DFT results

Measurements on unstrained CaTiO3 (Pnma) find a band gap of 3.6 eV (approximate). According to GW (G₀W₀@PBE), CaTiO3 [P4mm] (on the lattice of PbTiO3) has a calculated band gap of 4.02 eV.
According to DFT (PBEsol), Mg2AsTe2 [P6_3/mmc] (at 6 gigapascals) has a volume of 22.3 Å³ per atom.